With PBEsol on r²SCAN+rVV10 geometries, we obtain for the short-circuited TiB2/wz-Al0.75Sc0.25N/TiB2 heterostructure (B-terminated electrodes, all layers (0001)-oriented) (8-cation-plane alloy film, zigzag-chain minority-cation order, AlB2-type TiB2 strained to match, abrupt contacts, single-domain state) (remark: the same calculation in r2SCAN+rVV10 missed its lab check; the electrode is strained by up to 6.8%; includes any change in the interface's bonding) a ΔφBn on switching P from pointing toward the electrode to pointing away from it of -1.23 eV.
With DFT-PBEsol, we obtain for perovskite SrTiO3:Ba (1 Ba_Sr per 4 f.u.) ((111) film at -2% biaxial strain, space group Pm, pseudocubic axes a ≤ b ≤ c, single domain at 0 K and fixed strain) (remark: the same calculation in r2SCAN+rVV10 missed its lab check; functionals disagree on how polar it is; for one orientation of the dopants; the cell is polar, so this may be a frozen ferroelectric's response; omits the quantum motion that keeps real SrTiO3 non-polar) an average static permittivity ⟨εs⟩ of 222, an out-of-plane static dielectric constant of 240, a static dielectric constant ε0 in the a direction of 248, an εb(0) of 209 and a static dielectric constant along c of 209.
With DD-RSH-CAM, we obtain for Mo on the Sc site in cubic Sc2O3 (Ia-3) (site 8a, first coordination shell 6 × O, average site–O distance 2.12 Å) an emission FWHM at room temperature for hole capture in charge state 0 of 0.73 eV.
Calculations on a free-standing wire, 1.31 nm across and running along [111], of cubic Ag (Fm-3m) (55-atom repeat unit, axial transport at 300 K) with RPBE on rescaled r²SCAN geometries (remark: not checked against measurements; the k-mesh may miscount a channel) yield a ballistic conductance of 6.75 G₀, a conductance per unit cross-section in the ballistic limit of 0.372 ×10¹⁵ S/m², a ballistic conductance per unit area normalised by its bulk value of 0.450 and a σ/σ_bulk (same constant τ) of 0.248.
Calculations on Ni(tmeda)Cl2 adsorbed on Ni/Si-terminated NiSi(111) precovered with 2.6 H per nm² (1.54 nm² cell, tmeda: tetramethylethylenediamine) with rev-vdW-DF2 (remark: an adsorbed state may be short-lived) yield a shortest interfacial Cl–Si bond, adsorbate Cl to surface Si of 2.20 Å, a maximum Ni-N bond length within the adsorbate of 2.17 Å, a maximum C-N bond length within the adsorbate of 1.49 Å, a C-C bond length of the adsorbed species of 1.51 Å and a maximum Ni-Cl bond length within the adsorbate of 2.38 Å.
Calculations on Sb on the In site in bixbyite In2O3 (Ia-3) (In(S6) site, q = +2, without phonon-carrier scattering, n_def = 1e20 cm⁻³) with PBEsol (partly with r²SCAN force constants) + T-matrix and Boltzmann transport (remark: the same calculation in r2SCAN missed its lab check on dopants that give free carriers; the defect's scattering is probably a little low) yield an average inverse relaxation time for phonon-defect scattering at 0.5 THz (force-constant change ΔK only) of 0.0072 ns⁻¹, an average inverse relaxation time for phonon-defect scattering at 1 THz (force-constant change ΔK only) of 0.12 ns⁻¹, an average inverse relaxation time for phonon-defect scattering at 1.5 THz (force-constant change ΔK only) of 0.62 ns⁻¹, an average inverse relaxation time for phonon-defect scattering at 2 THz (force-constant change ΔK only) of 2.1 ns⁻¹, an average inverse relaxation time for phonon-defect scattering at 3 THz (force-constant change ΔK only) of 23 ns⁻¹ and an average inverse relaxation time for phonon-defect scattering at 4 THz (force-constant change ΔK only) of 43 ns⁻¹.
With DFT (LDA), we obtain for wurtzite AlN with In on 4.17% of the cation sites (stress-free, one quasi-random Al46In2N48 cell) a static k value perpendicular to the c-axis at fixed strain of 8.22 and a static dielectric constant parallel to c at constant strain, ε∥^S of 9.68.
With DFT-r2SCAN, we obtain for a Zn atom (bonded to 4 O; to 5 O without the defect; 2.30 Å from the defect) at an O vacancy holding two H (charge +2; as one H on metal and a hydroxyl; the missing O was bonded to 3 In and 1 Ga; nearest metals Ga at 1.8 Å, In at 2.3 Å, In at 2.5 Å, In at 2.5 Å and Ga at 3.6 Å) in amorphous In-Ga-Zn-O (In:Ga:Zn = 2:1:2) (remark: such values missed their lab check; a learned potential made the glass) a ⁶⁷Zn quadrupole coupling C_Q (eQV_zz/h) of -11.3 MHz and an EFG asymmetry parameter η of 0.77.
Calculations on O ingress at the Al-terminated (100) face of RuAl (1.4 O/nm², most stable surface site → most stable subsurface site within the top 2.15 Å) with rev-vdW-DF2 + harmonic transition-state theory (remark: not checked against measurements) yield a log₁₀[k(200 °C)/s⁻¹] of -29.7, a log₁₀[k(300 °C)/s⁻¹] of -22.3 and a log₁₀[k(400 °C)/s⁻¹] of -17.2.
With r²SCAN on r²SCAN+rVV10 geometries, we obtain for one triplet O2 molecule in Si4O5N2 glass (at the minimum-energy site of one simulation cell, centre 2.69 Å from the closest atom of the guest-free glass, closest contact O···O = 2.77 Å) (remark: not checked against measurements; a learned potential made the glass; the search can miss sites where the gas takes an electron or reacts) a dissolution energy (referenced to the free gas, negative if favorable) of 0.03 eV.
With ωB97M-V//ωB97X-D3(BJ), we obtain for the ligand redistribution TiBr4(g) + SiH2Cl2(g) → TiHBr3(g) + SiHBrCl2(g) (remark: not checked against measurements; part of the path wasn't followed, so the barrier may be higher) an enthalpy of the singlet transition state relative to the separated reactants at 298 K of 112.3 kJ/mol.
Calculations on Sn at the coincidence interface of Cu(111) with Al-terminated α-Al2O3(0001) (one solute atom per 0.72 nm², matched at 13:4 surface cells, rotated by 13.9°, Al2O3 strained by -4.2% and -4.2%) with DFT-r2SCAN (remark: this method missed its lab check; an idealized interface, with no sites tried inside the Al2O3; the cell's two interfaces act on each other across the thin layer; the fracture surfaces are metastable) yield a solute-induced change in the work of separation per solute atom in the Rice-Wang model, solute on the Cu side after fracture (negative = embrittling) of -1.10 eV and a work of separation with solute minus that without, per area (solute on the Cu side of the fracture) of -0.24 J/m2.
With transition-state theory on optB88-vdW//r²SCAN+rVV10, we obtain for methoxo(methyl)bis(methylcyclopentadienyl)hafnium adsorbed on a full inhibitor layer of pyridine (bound by pyridine → C5H4N* + ½ H2; 4.7 per nm²) on bare Cu(111) (1.48 nm² cell, gas at 10 Pa) (remark: not checked against measurements; with estimated vibrations) a log10(θ) at adsorption-desorption equilibrium for the intact molecule, 250 °C, reactions ignored of -7.3.
Calculations on the reaction CH2* → CH* + H* on Si-terminated TiSi(210) (axes b < c < a) with rev-vdW-DF2 (remark: not checked against measurements) yield a reaction energy at infinite separation of the adsorbed species of 0.31 eV.
With DFT-PBEsol, we obtain for interstitial B at the Σ7 (321)[-111] symmetric tilt grain boundary in bcc W (0.38 nm² of GB area per B atom, stretched perpendicular to the GB plane at 0 K, in-plane lattice parameters fixed, bicrystal of 60 sites, 5.5 Å minimum width, GBs 13 Å apart, strain measured from the undoped bicrystal length, tension taken as positive) a normal stress under 0% tensile strain of -4.1 GPa, a normal stress under 3% tensile strain of 9.0 GPa, a normal stress under 6% tensile strain of 19.6 GPa, a normal stress under 9% tensile strain of 28.0 GPa, a normal stress under 12% tensile strain of 34.5 GPa and a normal stress under 15% tensile strain of 38.5 GPa.
With r²SCAN ΔSCF on r²SCAN+rVV10 geometries, we obtain for an N atom (bonded to C and N, and to Mo of the surface) of intact adsorbed 1,2,4-triazole on Mo(110)-(2×1) with 0.5 ML of O in threefold hollow sites (surface coverage 0.89 nm⁻²) (remark: not checked against measurements) a core-level N 1s binding-energy shift (relative to N bonded to C and N in gaseous triazole, after adding the adsorbate-free surface's work function) of -0.40 eV, an initial-state part of the N 1s shift (relative to N bonded to C and N in gaseous triazole, after adding the adsorbate-free surface's work function) of 2.45 eV and a final-state (screening) part of the N 1s shift (relative to N bonded to C and N in gaseous triazole, after adding the adsorbate-free surface's work function) of -2.85 eV.